Calculated properties

Compound; Space group; System; Theory; Remark; Workfunction [eV]
Co3MnB2; Fmm2, no. 42; (110) slab, 5.4 Å thick film; r2SCAN meta-GGA; -; 4.31
V2NiS4; C2/m, no. 12; (010) slab, 4.8 Å thick film; r2SCAN meta-GGA; -; 5.26
AgTaHf; P4/nmm, no. 129; (100) slab, 13.5 Å thick film; MS-PBEl; -; 3.63
Ba2O; P4/nmm, no. 129; (100) slab, 5.1 Å thick film; MS-PBEl; -; 2.03
Y2OBr2; -; neutral Y vacancy (13-fold site) in a sheet, 20-atom cell; r2SCAN meta-GGA; doubtful; 4.23
ScNi2B2C; -; (100) film, about 8 Å thick (on the ordered crystal's own axes); WC; -; 4.44
NiPt2; I4/mmm, no. 139; (100) slab, 5.4 Å thick film; DFT (PBEsol); -; 5.35
Sn2AlNb5; I4/mcm, no. 140; (101) slab, 11.6 Å thick film; r2SCAN meta-GGA; -; 4.09